Calculated properties

monolayer PtSSe on monolayer PtS2, S-Pt-Se from the bottom, in AbC AbC stacking, sites lettered from the bottom, anions in capitals, strained to a common lattice
functional: DFT (LDA)
remark: not checked against measurements
interlayer spacing between the facing atomic planes: 2.151 Å
electrostatic potential step (vacuum above minus below): 639.7 mV
interlayer shear mode of rigid layers: 41.2 cm-1
interlayer breathing mode of rigid layers: 41.8 cm-1

gaseous AuBr2, name: gold dibromide
functional: G0W0@ωB97X-D3(BJ)//ωB97X-D3(BJ)
remark: not checked against measurements
binding energy of occupied level 13 (counted from the highest, with levels of like energy grouped): 14.1 eV
binding energy of occupied level 14 (counted from the highest, with levels of like energy grouped): 15.0 eV
binding energy of occupied level 15 (counted from the highest, with levels of like energy grouped): 24.2 eV
binding energy of occupied level 16 (counted from the highest, with levels of like energy grouped): 24.7 eV

amorphous InGaZnO4 (a-InGaZnO4), Ga atom (bonded to 4 O; 3.92 Å from the defect) at an O vacancy with one H 4.0 Å away (charge -1; as H on metal; the missing O was bonded to 1 In, 1 Ga and 1 Zn; the metals nearest to the vacant site are Ga at 1.4 Å, In at 1.7 Å, Zn at 2.2 Å, Zn at 3.3 Å and In at 3.5 Å)
functional: DFT-r2SCAN
remark: such values missed their lab check; a learned potential made the glass; metals trap two of the electrons, and in HSE06 such forms are almost never as stable as charge +1
quadrupole coupling C_Q of ⁷¹Ga: 21.8 MHz
field-gradient asymmetry η: 0.16

a single Re adatom on monolayer MoTe2
functional: r2SCAN+rVV10
remark: this method missed its lab check on metal adatoms; the adatom is metastable, as it's lower once it enters or rearranges the surface
adsorption energy from the free atom (negative if bound): -1.460 eV

Mo((CH3)3CN)(N(CH3)2) adsorbed on Mo/Si-terminated tetragonal MoSi2(110)
functional: rev-vdW-DF2
shortest bond from adsorbate Mo to surface Si: 2.36 Å
shortest bond from adsorbate Mo to surface Mo: 2.88 Å
shortest bond from adsorbate N to surface Mo: 2.03 Å
longest C-C bond length within the adsorbate: 1.54 Å
longest Mo-N bond length within the adsorbate: 2.17 Å
longest C-N bond length within the adsorbate: 1.48 Å

hexagonal molybdenum monocarbide [P-6m2, #187], Ag diffusion via vacancies, on Mo's site, paired with a vacancy of Mo
functional: DFT-r2SCAN
remark: not checked against measurements; activation energies built on it missed their lab check
migration barrier (within the (001) plane): 3.43 eV
upper bound on the migration barrier (in all three dimensions): 3.67 eV
top of the highest hop in which the guest moves (above the lowest guest-vacancy pair): 2.52 eV

diamond cubic elemental silicon [Fd-3m, #227], Te_Si-Ge_Si, charge 0, atom: Si with 3 Si at 2.34 Å and 1 Te at 2.63 Å, 2.6 Å from the defect
functional: r2SCAN ΔSCF
remark: such values missed their lab check; one k-point can split like atoms by about 0.3 eV; the frozen core may make Si's shifts 10 to 20% too large
initial-state part of the Si 2p shift (relative to the perfect crystal): 0.65 eV

amorphous Ga-Zn-O with Ga:Zn = 2:1, O atom (bonded to 2 Ga and 1 Zn; 3.52 Å from the defect) at an O vacancy (charge +2; the missing O was bonded to 3 Ga; nearest metals Ga at 2.7 Å, Ga at 2.7 Å, Ga at 3.3 Å, Zn at 3.3 Å and Ga at 3.3 Å)
functional: DFT-r2SCAN
remark: such values missed their lab check; a learned potential made the glass
quadrupole coupling C_Q of ¹⁷O: 5.03 MHz
field-gradient asymmetry η: 0.82

reaction Mo((CH3)3CN)2(N(CH3)2)2* → Mo(CH3C(CH2)(CH3)N)((CH3)3CN)(N(CH3)2)2* + H* on Mo(321) precovered with 3.0 N(CH3)2 per nm², 1.67 nm² cell
functional: optB88-vdW//rev-vdW-DF2
remark: the same calculation in rev-vdW-DF2 missed its lab check on clean surfaces' barriers; the program warned about an electronic state; an adsorbed state may be short-lived
activation barrier from the adsorbed reactant: 0.76 eV

GaN/Si3N4 heterostructure formed on the polar surfaces of GaN, Ga atom (bonded to 3 N at 1.92 to 1.93 Å; 2.0 Å from the defect's centre; 5.9 Å into the GaN from the interface at the Ga face (0001) of GaN) at an N vacancy (charge +1; 6.0 Å into the GaN from the interface at the N face (000-1) of GaN) in a stack
functional: r2SCAN ΔSCF on HSE06 geometries
remark: atoms' shifts narrowly missed their lab check; one small model of the interface
core-level Ga 2p binding-energy shift (relative to the same atom without the defect): 0.59 eV

CH2 adsorbed on Si-terminated PtSi(011) (axes b < a < c) precovered with 3.8 CH3 per nm², 1.58 nm² cell
functional: optB88-vdW//rev-vdW-DF2
remark: the same calculation in rev-vdW-DF2 missed its lab check on clean surfaces; an adsorbed state may be short-lived
change in adsorption energy from the clean surface (positive if weaker): -0.04 eV

the aqueous equilibrium [Ce(C2H5NO2)(OH)(H2O)5]³⁺ ⇌ [CeO(C2H5NO2)(H2O)5]²⁺ + H⁺, ligand, in any protonation state: glycinate
functional: r2SCAN-D4/SMD//B3LYP-D4 with 12 explicit outer waters
remark: the same calculation in ωB97M-V/SMD missed its lab check; the method's mean absolute error on like measurements is 2.6 log units; a species may have a lower form
pKa at 25 °C: 0.4

reaction of HF in water that breaks the Si-O bond of Si(C2H5)(CH3)2-OSiH3 (cluster model of a silylated oxide or low-k film), 3 further explicit waters, etchant at 1 mol/L, direct path with no adduct
functional: ωB97M-V/C-PCM//B3LYP-D4
remark: this method missed its lab check; the change with temperature is unreliable
log10 of the Eyring rate per bond in s⁻¹ (80 °C, 1 mol/L of etchant): -6.4

amorphous ZrSiO4 with one added Ag atom, mean over cells' lowest sites
functional: DFT-r2SCAN
remark: not checked against measurements; a learned potential made the glass
transition level above valence band (+2/+1): 0.08 eV

amorphous In-Ga-O with In:Ga = 1:5, O atom (bonded to 1 In and 3 Ga; to 1 In and 2 Ga without the defect; 3.77 Å from the defect) at an O vacancy with two H 4.0 and 5.8 Å away (charge +2; as one H on metal and a hydroxyl; the missing O was bonded to 3 Ga; the metals nearest to the vacant site are Ga at 2.1 Å, Ga at 2.2 Å, Ga at 2.6 Å, Ga at 2.8 Å and Ga at 3.0 Å)
functional: DFT-r2SCAN
remark: such values missed their lab check; a learned potential made the glass; includes a lasting rearrangement of the glass; the sign means little, as η is near 1
quadrupole coupling C_Q of ¹⁷O: -2.00 MHz
field-gradient asymmetry η: 0.98

alpha-aluminum(III) oxide [R-3c, #167], Rh_Al defect, charge -2, spin 1, about C3 symmetry
functional: DFT-HSE06
net spin on all the Al atoms: 0.00 electrons
net spin on all the O atoms: 0.37 electrons
net spin on all the Rh atoms: 1.63 electrons

α-cristobalite SiO2(101) slab with single (Q3) silanols at a coverage of 4.9 nm⁻², Si atom (in C10H28GeO2SbSi2; bonded to 3 C and Sb; one of 2 alike) of the adsorbed product of the step O-Ge(OEt)3* + Sb(SiMe3)3 → O-Ge(OEt)2(Sb(SiMe3)2)* + SiMe3(OEt) (earlier: Ge(OEt)4 binds at O-H and loses OEt as EtOH), coverage 0.61 per nm²
functional: r2SCAN+rVV10
remark: the product may have lower forms
shortest bond length Si-C: 1.86 Å
longest bond length Si-C: 1.88 Å
bond length Si-Sb: 2.62 Å
height above the adsorbate-free surface's top heavy atom: 2.4 Å

amorphous phase of In-Ga-Zn-O with 5:1:6 cation stoichiometry, O atom (neighbours Zn at 1.90 Å (which has 3 O), Zn at 1.90 Å (4 O), In at 2.06 Å (6 O); 3.2 Å from the defect) at an O vacancy with one H 3.2 Å away (charge -1; as H on metal; the missing O was bonded to 1 In, 1 Ga and 1 Zn; the metals nearest to the vacant site are In at 1.7 Å, In at 2.0 Å, In at 2.3 Å, Zn at 2.3 Å and Zn at 3.7 Å)
functional: DFT-r2SCAN
remark: such values missed their lab check; a learned potential made the glass; the structure isn't a minimum in HSE06; metals trap two of the electrons, and in HSE06 such forms are almost never as stable as charge +1
quadrupole coupling C_Q of ¹⁷O: 4.39 MHz
field-gradient asymmetry η: 0.56

silicon vacancy close to the Si(001)/Si2N2O interface, 3.5 Å into the Si from interface 1
functional: DFT-r2SCAN
remark: one site in one model; one charge is only metastable; a nearby site is lower; a lower state of another sort isn't counted; a broken-symmetry spin state; the same calculation in HSE06 missed its lab check
transition level above valence band of Si (+2/+1): -0.33 eV
transition level above valence band of Si (-1/-2): 0.86 eV

reaction Cu(P(CH3)3)(acac)* → Cu(P(CH3)3)* + acac* on Al-terminated θ-CuAl2(001) precovered with 16.4 H per nm², 1.83 nm² cell, acac: acetylacetonate
functional: harmonic transition-state theory on r2SCAN+rVV10//rev-vdW-DF2
remark: the same calculation in rev-vdW-DF2 missed its lab check on clean surfaces' barriers; the surface itself rearranges; a bond is so stretched that an adsorbate may be little more than its pieces; the layer rearranges into a higher form than its reference, and a lower one may exist; an adsorbed state may be short-lived; it may split as it lands; may include a further rebuilding of the surface; may be too fast, as any rise to the separated fragments isn't counted; further bonds break past the saddle
log10 of the forward rate constant in s⁻¹ (200 °C): 11.9
log10 of the forward rate constant in s⁻¹ (300 °C): 12.1
log10 of the forward rate constant in s⁻¹ (400 °C): 12.3

trisilylamine adsorbed on hydroxylated monoclinic HfO2(001), with 7.6 bridging OH per nm², coverage 0.95 per nm², intact
functional: r2SCAN+rVV10
deformation energy of the surface: 0.93 eV
deformation energy of the adsorbate: 2.82 eV
interaction energy of the deformed adsorbate and surface: -4.76 eV
nonlocal dispersion term of the adsorption energy: -0.52 eV

amorphous phase of In-Ga-Zn-O with 3:2:1 cation stoichiometry, O atom (bonded to 2 In and 1 Zn; 3.98 Å from the defect) at interstitial H (charge +1; as a hydroxyl; nearest metals Zn at 2.4 Å, Ga at 2.5 Å, Zn at 2.5 Å, In at 2.9 Å and In at 3.1 Å)
functional: LAK on r2SCAN geometries
remark: such values missed their lab check; a learned potential made the glass
quadrupole coupling C_Q of ¹⁷O: 4.03 MHz

elementary step CH2OH* → CH2* + OH* over Al/Cu-terminated η2-CuAl(001) with lattice axes ordered b < c < a
functional: r2SCAN+rVV10//rev-vdW-DF2
remark: the same calculation in rev-vdW-DF2 missed its lab check
activation barrier from the adsorbed reactant: 0.71 eV

bare Co(0001) surface, surface Co atom (bonded to 9 Co, and to O of the adsorbate; 0.1 Å above the adsorbate-free surface's top heavy atom; one of 2 alike) beside intact adsorbed EtCOOH, coverage 1.19 per nm²
functional: r2SCAN ΔSCF on r2SCAN+rVV10 geometries
remark: its lab check passed, but had no case like this; its calibration, in a metal, may not carry over; about the mean of a spin-split line
core-level Co 2p3/2 binding energy (from the Fermi level, calibrated to one measured line): 778.25 eV

the aqueous oxidation of the Ge-Si bond of GeH2F-SiH3 (a cluster model of SiGe) by peracetic acid, 3 further explicit waters, etchant at 1 mol/L, multistep oxidation
functional: LC-ωPBE-D3(BJ)/SMD//B3LYP-D4
remark: this method missed its lab check; the change with temperature is unreliable; ωB97M-V's barriers for Ge and SiGe are far above those from measured etch rates
log10 of the Eyring rate per bond in s⁻¹ (80 °C, 1 mol/L of etchant): -5.2

Se at the Cu(111)/TiN(111) coincidence interface with N-terminated TiN, one solute atom per 0.66 nm², matched at 4:3 surface cells, rotated by 30°, TiN strained by -2.4% and -2.4%
functional: DFT-r2SCAN
remark: not checked against measurements; an idealized interface, with no sites tried inside the TiN
free-surface segregation energy from a substitutional site in bulk Cu (negative if bound) (solute on the TiN fracture surface): -0.35 eV

Ni3Si [Pm-3m], Ru on Si's site, rich limits set by the pure elements or spontaneous vacancies, ignoring other compounds
functional: DFT-r2SCAN
remark: not checked against measurements
solution energy (Ni-rich, Ru from bulk Ru): 1.35 eV
solution energy (Si-rich, Ru from bulk Ru): 3.09 eV

bimolecular gas-phase insertion step GeH2 + GeCl4 → GeH2ClGeCl3
functional: ωB97X-D3(BJ)
activation entropy at 298 K and 1 bar (from separated reactants, singlet path): -147.1 J/(mol K)
zero-point contribution to the activation enthalpy (from separated reactants, singlet path): 8.2 kJ/mol

cubic boron monoarsenide [F-43m, #216], in uniaxial strain normal to (100), lateral lattice held
functional: DFT-r2SCAN
volume change (at 18% tensile strain): 18.0 %
volume change (at 21% tensile strain): 21.0 %
volume change (at 24% tensile strain): 24.0 %
volume change (at 27% tensile strain): 27.0 %
volume change (at 30% tensile strain): 30.0 %
volume change (at 33% tensile strain): 33.0 %

Hf0.5Zr0.5O2 (polar orthorhombic Pca2₁) doped with Be on 3.12% of the cation sublattice and charge-balanced by vacancies on 1.56% of O sites, (111) film at -2% biaxial strain, one quasi-random Zr16Hf15BeO63 cell, uniform polarization reversal with the polar and spacer layers swapping roles
functional: r2SCAN+rVV10
remark: this method missed its lab check; real films switch at far lower fields
intrinsic coercive field from the path's steepest slope (forward): 10.0 MV/cm
intrinsic coercive field from the path's steepest slope (backward): 6.8 MV/cm

amorphous phase of In-Ga-Zn-O with 2:1:2 cation stoichiometry, O vacancy (charge +2)
functional: DFT-r2SCAN
remark: not checked against measurements; a learned potential made the glass; with the core hole its sign may differ; some sites include a lasting rearrangement of the glass
scatter (1σ) of the initial-state O 1s binding-energy shift (among 31 sites, each averaged over the O within 4 Å of the defect, relative to the same atoms without it): 0.15 eV

CH3NC(CH3)NCH* → CH3NC(CH3)N* + CH* on Al-terminated NiAl(100)
functional: RPBE//rev-vdW-DF2
remark: not checked against measurements
reaction energy (each species adsorbed separately): -1.35 eV